First-principles data

the reaction Ru(Me-amd)2(CO)2* + O* → Ru(Me-amd)2(CO)* + CO2* on Ru(10-15), Me-amd: N,N'-dimethylacetamidinate by r²SCAN+rVV10//rev-vdW-DF2 (remark: the same calculation in rev-vdW-DF2 missed its lab check; only an estimate, as no saddle converged) => activation barrier from the separately adsorbed reactants 2.21 eV
Mo(110) surface reaction step MoOCl3(s) + AlH2(s) → AlH2Cl(s) + MoOCl2(s), with (s) denoting an adsorbed surface species by RPBE//rev-vdW-DF2 (remark: only an estimate, as no saddle converged; further bonds break past the saddle) => activation barrier from the separately adsorbed reactants 1.16 eV
reaction CH2CHCH2* + O* → CH2CHCH* + OH* on the Rh(211) surface by RPBE//rev-vdW-DF2 => activation barrier from the separately adsorbed reactants 2.06 eV
reaction Ir(CH2CHCH2)3* + O* → Ir(CH2CHCH2)2(CH2CCH2)* + OH* on the Ir(111) surface by optB88-vdW//rev-vdW-DF2 (remark: the same calculation in rev-vdW-DF2 missed its lab check; a lower path, on which other bonds change too, may exist) => activation barrier from the separately adsorbed reactants 1.11 eV